DFT results

Nd$_2$Cu(SO$_4$)$_2$(TeO$_3$)$_2$ [P$\bar{1}$] by r2SCAN shifted to the HSE06 gap (remark: 4f levels left out) => onset of direct absorption at 1 per μm 4.63 eV, computed onset above band gap 0.26 eV, onset of direct absorption at 10 per μm 4.68 eV, direct absorption at 589 nm 0.00 per μm, efficiency of an ideal solar cell 0.5 μm thick by direct absorption 0.0 %
C$_{20}$H$_{15}$N$_3$O [P$\bar{1}$] by r2SCAN+rVV10 shifted to the HSE06 gap => onset of direct absorption at 1 per μm 3.80 eV, computed onset above band gap 0.05 eV, onset of direct absorption at 10 per μm 4.16 eV, direct absorption at 589 nm 0.00 per μm, efficiency of an ideal solar cell 0.5 μm thick by direct absorption 0.3 %